## KIn2CrF6 [Pnnm]
r2SCAN+U results
electron density-of-states effective mass: 0.94 m₀
electron effective density of states (Nc) at 300 K: 2.3e+19 per cm³
gap to the next-higher conduction band in the same spin channel: 0.00 eV
separation between Ec↑ and Ec↓: 0.53 eV
effective mass of holes: 3.3 m₀
valence band DOS mass: 2.3 m₀

## MnIrP [Pnma]
DFT-r2SCAN results
volume per atom: 13.7 Å^3/atom

## ZrRuAl [Pnma]
DFT-r2SCAN results
reflectance trough wavelength: 610 nm
R at the reflectance dip: 55 %

## FeNi6Ag [P4/mmm]
DFT-r2SCAN results
shortest Fe–Ni bond length: 2.46 angstrom
closest Ni–Ni contact distance: 2.46 angstrom
shortest Ni–Ag bond length: 2.53 angstrom